Computed values

zinc-blende GaAs(110) surface (#216), 6.0 Å film by DFT-PBE (remark: doubtful: it includes the strain energy of another functional's geometry) => surface energy σ 0.60 J/m^2 [experimental value: surface energy = 0.87 J/m² ((110) face, fracture energy, fracture experiments)]
alpha-MoGe2(100) surface, 9.5 Å film by DFT-PBEsol => surface energy σ 2.05 J/m^2
orthorhombic Si2N2O(010) surface (#36), 8.3 Å film by PBEsol+D3 => surface energy σ 2.50 J/m^2
tetragonal AgInSe2(100) surface (#129), 5.9 Å film by PBEsol+D3(BJ) (remark: doubtful: it includes the strain energy of another functional's geometry) => surface energy σ 0.96 J/m^2
orthorhombic TiNbGe4(110) surface (#22), 4.3 Å film by DFT-PBEsol => surface energy σ 1.32 J/m^2
hexagonal LiYGa4(11-20) surface (#187), 8.7 Å film by SevenNet-0 (machine-learned potential) => surface energy σ 0.77 J/m^2
wurtzite ZnSe(11-20) surface (#186), 4.0 Å film by PET-MAD-S 1.6 (machine-learned potential) => surface energy σ 0.35 J/m^2 [experimental value: ZnSe (F-43m): surface energy = 0.6 J/m² ((110) face, fracture energy, fracture experiments)]
rhombohedral CaGa2As2(11-20) surface (#166), 8.1 Å film by DFT-PBE => surface energy σ 0.68 J/m^2
cubic HfOS(001) surface (#198), 11.3 Å film by DFT-PBEsol => surface energy σ 1.66 J/m^2
orthorhombic CsYHgSe3(110) surface (#63), 8.1 Å film by PET-MAD-S 1.6 (machine-learned potential) => surface energy σ 0.33 J/m^2
tetragonal SrCaPBr(110) surface (#123), 6.1 Å film by revPBE+D3 (remark: doubtful: it includes the strain energy of another functional's geometry) => surface energy σ 0.44 J/m^2
cubic Na2HgSn(110) surface (#216), 5.1 Å film by DFT-PBEsol => surface energy σ 0.32 J/m^2